Simulation summary

With LDA, we obtain for PuPt2 (space group Fd-3m) a total magnetic moment per atom of 1.7 Bohr magnetons per atom.

Calculations on V2Nb2S5Se3 (space group Pm) (spin-polarized, FM) with r2SCAN+D3(BJ) yield a total magnetic moment per atom of 0.3 Bohr magnetons per atom.

Calculations on Cu4Al3 (space group R3) with r2SCAN yield a mass density of 6.214 g/cm³, an average nearest-neighbor distance of 2.555 Å, a lattice constant a of 6.962 Å, a lattice parameter c of 6.400 Å and a closest interatomic contact involving copper of 2.545 Å. In the lab, Cu4Al3 (ζ) shows a density of 5.6 g/cm³.

With HSE06, we obtain for Y2Pd3ZnSi4 (space group P-4m2) an incompressibility of 131 GPa.

With PBEsol, we obtain for ScAl3P4S12Se4 (space group P1) an effective mass of electrons of 0.77 m0.

With r2SCAN, we obtain for MnCo2Pt5 (space group Cmmm) (remark: doubtful: it includes the strain energy of another functional's geometry) a ΔHf of -0.3 eV atom⁻¹.

Calculations on TeBr (space group C2/m) (+3.38% [010]/[100] shear strain) with HSE06@PBE yield a theoretical bandgap energy of 1.4 eV.

Calculations on LaAu5 (space group F-43m) with PBEsol yield an electronic DOS in a window of about ±0.2 eV centered on the Fermi energy of 0.494 states/eV per atom, an isotropic shear modulus μ (Hill approximation) of 30.51 GPa, an E_Hill of 85.08 GPa, an elastic stiffness constant C11 of 173.1 GPa, an elastic stiffness constant C12 of 114.8 GPa and an elastic stiffness constant C44 of 31.47 GPa.

With PBEsol, we obtain for Na2LaYS4 (space group I-4m2) a theoretical bandgap energy of 2.2 eV.

Calculations on Hf3Fe2Ni (space group P4/mmm) with HSE06 yield a theoretical bandgap energy of 0.0 eV.

Calculations on InScAl2N4 (space group P3m1) with LDA (remark: doubtful: it includes the strain energy of another functional's geometry) yield a ΔHf of -1.3 eV atom⁻¹.

With PBEsol, we obtain for Pd2BiSbAs2 (space group P21) a ΔHf of -0.3 eV atom⁻¹.

With PBEsol, we obtain for Cu7Pb (space group I4/mmm) (in the Fe7Pb lattice) (remark: doubtful: a control may not isolate what it is meant to, or may not be quite as described) an elastic stiffness constant C44 of 42.81 GPa.

With HSE06, we obtain for Al5P2AsSb2 (space group Imm2) a theoretical Eg^dir of 1.515 eV.

With r2SCAN, we obtain for PdNiInSn (space group P4mm) (under uniaxial strain of -1.2% in the [001] direction) an average volume per atom of 18 Å^3/atom.

Calculations on ZnPd3 (space group P63/mmc) with r2SCAN yield an electronic DOS in a window of about ±0.2 eV centered on the Fermi energy of 0.956 states/eV per atom, an elastic stiffness constant C11 of 181.5 GPa, an elastic stiffness constant C12 of 191.2 GPa, an elastic stiffness constant C13 of 128.2 GPa, an elastic stiffness constant C33 of 258.5 GPa and an elastic stiffness constant C44 of 18.41 GPa.